Simulation summary

| Formula | Space group | Functional | Formation energy [eV/atom] | expt. |
|---|---|---|---|---|
| CuSnCl3 | R3c | r2SCAN+rVV10 | -0.92 | - |
| VO2 | P63/mmc | r2SCAN+U | -2.30 | V2O4 (P21/c): formation enthalpy -342 kcal/mol (298 K) |